Calculated properties

Mn-Pd compound MnPd5 (P-62m, No. 189) by hybrid DFT (HSE06) (remark: not the ground state) → B0 155 GPa
Ni-Au-Ag compound Ni2AuAg (Fm-3m, No. 225) by BEEF-vdW → B0 128 GPa
PN2F5 (P1) by SevenNet-l3i5+D3(BJ) (machine-learned potential) (remark: doubtful: it relaxed to a cell whose proportions differ from the given one's by over 8%) → B0 6 GPa
Co-Ni compound CoNi7 (Fm-3m, No. 225) by DFT (PBEsol) → B0 234 GPa
yttrium scandium tungsten oxide Y5ScWO12 (P1, No. 1) by DFT (PBEsol) → B0 155 GPa
Sr2AuAg (P4/mmm) by HISS → B0 30 GPa
Al4In2AsPSb4 (Cm, No. 8) by DFT (PBEsol) → B0 54 GPa
magnesium mercury sulfide MgHgS2 (R3m, No. 160) by DFT (PBEsol) → B0 59 GPa